Calculated properties

trigonal Mg₃Cu₂ [P3̄m1] (with the lattice vectors of Mg₃Zn₂) was studied in r²SCAN, where its resistivity from phonons at 300 K (in the basal plane) equals 9.489 μΩ cm, its resistivity from phonons at 300 K (along c) equals 9.043 μΩ cm, its electron-phonon coupling constant λ equals 0.421 and its electrons' mean free path at 300 K equals 10.57 nm.
tetragonal TaRuRh₂ [P4/mmm] was studied in HSE, where its elastic constant C13 equals 197.4 GPa, its elastic constant C33 equals 507.1 GPa, its elastic constant C44 equals 216.9 GPa, its Poisson's ratio (Hill average) equals 0.253, its longitudinal speed of sound in a polycrystal equals 6.174 km/s and its transverse speed of sound in a polycrystal equals 3.553 km/s.
Al3As2Sb [I-4m2] (+2.25% biaxial strain in the (110) plane) was studied in PET-OMat-S+D3(BJ) (machine-learned potential), where its mean lattice thermal conductivity at 300 K equals 34.10 W/(m K), its lattice thermal conductivity across the c axis at 300 K equals 38.74 W/(m K) and its mean lattice thermal conductivity at 300 K with a single isotope of each element equals 34.52 W/(m K).
Within r²SCAN, tetragonal tricopper silicide [I4/mmm] is found to have a density of states within about 0.2 eV of the Fermi level of 0.224 states/eV per atom, a mean Fermi velocity of 9.389 10⁵ m/s, a Drude plasma energy (mean over directions) of 7.237 eV, a Drude plasma energy (in the basal plane) of 7.518 eV, a Drude plasma energy (along c) of 6.641 eV and a resistivity times mean free path, ρλ (mean over directions) of 9.221 10⁻¹⁶ Ω m².
orthorhombic IrAsTe [Pmn2₁] (biaxial ε∥ = -1%, (100) plane) was studied in r²SCAN, where its energy relative to the unstrained cell equals 3.779 meV/atom and its mean in-plane stress, positive in tension equals -2.977 GPa.
Within mBEEF, orthorhombic Rb₂In₄IClBr₄ [Cmmm] is found to have a hole mass (harmonic mean over directions) of 0.673 m_e.
monoclinic Cd₂Hg₂ZnSe₅ [Cm] (+1.5% (001) biaxial strain, out-of-plane dimension fixed) was studied in GGA-PBEsol (remark: without LO-TO splitting), where its highest zone-center phonon equals 197 cm-1.
Within r²SCAN, tetragonal NbZn₂Mg [P4/mmm] is found to have a density of states within about 0.2 eV of the Fermi level of 0.432 states/eV per atom, a mean Fermi velocity of 4.599 10⁵ m/s, a Drude plasma energy (mean over directions) of 4.284 eV, a Drude plasma energy (in the basal plane) of 4.034 eV, a Drude plasma energy (along c) of 4.744 eV and a resistivity times mean free path, ρλ (mean over directions) of 15.06 10⁻¹⁶ Ω m².
Within MACE-MPA-0 (machine-learned potential), Pd3Se2 [R32] is found to have a shear modulus (Hill average) of 18.87 GPa, a Young's modulus (Hill average) of 51.58 GPa, an elastic constant C11 of 93.10 GPa, an elastic constant C12 of 56.24 GPa, an elastic constant C13 of 42.02 GPa and an elastic constant C33 of 113.8 GPa.
Within GGA-PBEsol, tetragonal CsLiZnTe₂ [I4̄m2] is found to have a hole mass (harmonic mean over directions) of 0.417 m_e, a shear modulus (Hill average) of 14.85 GPa, a Young's modulus (Hill average) of 36.61 GPa, an elastic constant C11 of 51.35 GPa and an elastic constant C12 of 8.49 GPa.
hexagonal C₆N₆O₃ [P6₃/m] was studied in rVV10, where its volume equals 12.8 Å³/atom.
Within DFT-LDA, trigonal zinc hexafluorostannate [P312] is found to have a calculated band gap of 3.56 eV.
Within SevenNet-l3i5+D3(BJ) (machine-learned potential), rhombohedral Li₂TiCl₆ [R3̄] is found to have a formation energy of -1.80 eV/atom.
orthorhombic ScInZnSe₃ [Cmcm] was studied in HSE, where its electron effective mass equals 0.62 m_e.
orthorhombic InAlAsSb [Pmm2] was studied in HSE, where its volume equals 28.6 Å³/atom.
Experiment gives unstrained RbVI3 (P63/mmc) an ordered moment of 1.4 μB (for V, extrapolated to 0 K). Within B3LYP, RbVI3 [P63/mmc] (on the lattice of CsVI3) is found to have a largest spin moment on one atom of 2.834 μB.
Within BEEF-vdW, PdAu4In [P-1] is found to have a volume of 18.7 Å³/atom.
Within revTPSS, monoclinic Zn₂GeSiN₄ [Pm] (with the lattice vectors of Zn₂SnSiN₄) is found to have a calculated smallest direct gap of 0.355 eV.
monoclinic Au₂Al₂Se₃S [Pm] was studied in HSE06+D3, where its volume equals 25.3 Å³/atom.
Within TASK, CaC2-type barium peroxide is found to have a calculated band gap of 3.82 eV.
Within vdW-DF, rhombohedral CdIn₄P₄Se [R3m] is found to have a volume of 28.6 Å³/atom.
CrHfWN3 [P3m1] was studied in HSE, where its lowest optical phonon at the zone centre (negative if imaginary) equals 111.8 cm⁻¹.
hexagonal CaHgO₂ [P6₃/mmc] was studied in PET-OMAD-S (machine-learned potential), where its shear modulus (Hill average) equals 27.40 GPa, its Young's modulus (Hill average) equals 73.19 GPa, its elastic constant C11 equals 98.55 GPa, its elastic constant C12 equals 36.51 GPa, its elastic constant C13 equals 52.56 GPa and its elastic constant C33 equals 256.6 GPa.
Within HSE, tetragonal AgGaGeO₄ [I4̄] is found to have a calculated band gap of 2.91 eV.
Measurements on unstrained LaLuO3 (perovskite, Pnma) find an optical gap of 5.6 eV. Within HSEsol, perovskite lanthanum lutetium oxide ([100] axis strained uniaxially by -1%) is found to have a calculated band gap of 6.24 eV.
tetragonal TiPd₂ [I4/mmm] was studied in AM05, where its density of states within about 0.2 eV of the Fermi level equals 0.708 states/eV per atom and its mean Fermi velocity equals 3.166 10⁵ m/s.
Within rVV10, α-MgCl2 [R-3m] (+1.8% shear strain between [1-100] and [11-20]) is found to have an energy relative to the unstrained cell of 0.595 meV/atom and a shear stress of 0.474 GPa.
Within r²SCAN, monoclinic Mg₃ZnO₄ [Pm] is found to have a formation energy of -2.56 eV/atom.
Within GGA-PBEsol, rhombohedral Mg₂Cd₂HgTe₅ [R3m] (biaxial ε∥ = -3.6%, (0001) plane) (remark: without LO-TO splitting) is found to have a highest zone-center phonon of 286 cm-1.
Within DFT-LDA, trigonal Zn₈S₃SeTe₄ [P3m1] (remark: doubtful: it includes the strain energy of another functional's geometry) is found to have a formation energy of -0.56 eV/atom.
Within HSE, orthorhombic Ca₄Ag₃AuP₄ [Imm2] is found to have an energy of mixing from CaAuP and CaAgP in the P63/mmc structure of 2.680 meV/atom.
hexagonal CsIF₂ [P6₃/mmc] was studied in DFT-LDA, where its volume equals 29.3 Å³/atom.